* SnSSe [P3m1], freestanding sheet, 2 layers: PBE+D3(BJ) average nearest-neighbour interatomic distance 2.638 angstrom, out-of-plane distance between the outermost atoms 8.955 angstrom, mean layer spacing 5.827 angstrom
* ordered Hf0.5Ti0.5O2 [P2/c]: GGA-PBEsol calculated band gap Eg 2.8 eV [expt.: Hf0.5Ti0.5O2 (orthorhombic, Pbcn): optical gap = 3.42 eV (nanostructure, nanocrystalline sputtered film, allowed indirect transition, optical transmission)]
* Sn2GeTe6, freestanding sheet: PBE+D3(BJ) N(E) within ~0.4 eV of EF 0.588 states/eV per atom
* MnP-type palladium monosilicide(0 1 0) slab, 6.9 Å film: GGA-PBE (remark: doubtful) N(E) within ~0.2 eV of EF 0.412 states/eV per atom